DFT results

Q: What does MACE-MPA-0 (machine-learned potential) give for TaWC2 (C2/m) (-1.5% biaxial strain parallel to (001))?
A: The energy relative to the unstrained structure is 9.694 meV atom⁻¹ and the mean in-plane normal stress in the tension-positive convention is -9.728 GPa.